Calculated properties

r2SCAN+rVV10 predicts that a lone Mo atom adsorbed on Ru(0001) with both in-plane lattice constants expanded by 1.5% (remark: this method missed its lab check on metal adatoms) has an Eb of the adatom relative to the free atom (negative = bound) of -5.180 eV.

PBEsol + Boltzmann transport with a constant mean free path predicts that the Sr-Pt compound SrPt₂ in No. 227 (r2SCAN structure) (remark: the same calculation in r2SCAN missed its lab check; the mean Hall coefficient's sign depends on the scattering that is assumed) has an ordinary RH at 295 K (low-field limit, negative if electron-like) of -1.60 ×10⁻¹⁰ m³/C.